{"compound": "trigonal Pd3Pt2Si4", "space_group": "P3m1, No. 156", "system": "on the lattice of Pt2Ni3Si4", "method": "HISS", "remark": "doubtful: it relaxed to a cell whose proportions differ from the given one's by over 8%", "computed band gap [eV]": 0.00}
{"compound": "orthorhombic ordered SrPbSi0.5Ge0.5", "space_group": "Imma, No. 74", "system": "on the lattice of Sr2Ca2SiGe", "method": "DFT-HSE06", "computed band gap [eV]": 0.00}
{"compound": "tetragonal Ir6CrZr", "space_group": "P4/mmm, No. 123", "method": "DFT-HSE06", "computed band gap [eV]": 0.00}
{"compound": "Hf6RhIn2", "space_group": "P-62m", "method": "DFT-r2SCAN", "computed band gap [eV]": 0.00}
{"compound": "Be4MgTe5", "space_group": "I-4m2", "system": "on the lattice of Be4CdTe5", "method": "PBEsol0", "computed band gap [eV]": 3.34}
{"compound": "monoclinic NaSeO2F", "space_group": "P2_1/m, No. 11", "method": "DFT-HSE06", "computed band gap [eV]": 5.26}
{"compound": "tetragonal Mg4Eu3Sr", "space_group": "P4/mmm, No. 123", "method": "DFT-HSE06", "computed band gap [eV]": 0.00}
{"compound": "Sc3SbIn2F14", "space_group": "Imm2", "system": "at 15 GPa", "method": "DFT-HSE06", "computed band gap [eV]": 4.41}
{"compound": "monoclinic C5FeS5", "space_group": "C2/c, No. 15", "system": "at 6 GPa", "method": "DFT-HSE06", "computed band gap [eV]": 2.01}
{"compound": "monoclinic Nb3WS7Te", "space_group": "Pm, No. 6", "system": "at 3 GPa", "method": "DFT-HSE06", "computed band gap [eV]": 0.00}
{"compound": "Nb2Os3Sn2", "space_group": "R3m", "system": "-3% uniaxial strain along [0001], other dimensions held", "method": "DFT-PBEsol", "computed band gap [eV]": 0.00}
{"compound": "trigonal NiPt2Cu3", "space_group": "P3m1, No. 156", "method": "DFT-r2SCAN", "computed band gap [eV]": 0.00}
{"compound": "tetragonal ZrAl2CaO6", "space_group": "P4/mmm, No. 123", "system": "on the lattice of SrAl2ZrO6", "method": "HSEsol", "computed band gap [eV]": 3.02}
{"compound": "tetragonal InTlHf2Sc4", "space_group": "P4/mmm, No. 123", "method": "DFT-HSE06", "computed band gap [eV]": 0.00}
{"compound": "triclinic C8H26Al2N4", "space_group": "P-1, No. 2", "system": "at 4.5 GPa", "method": "evGW@r2SCAN", "computed band gap [eV]": 6.72}
{"compound": "tetragonal B7NP6", "space_group": "I-4m2, No. 119", "system": "+3% biaxial strain in the (001) plane", "method": "HSEsol", "computed band gap [eV]": 1.18}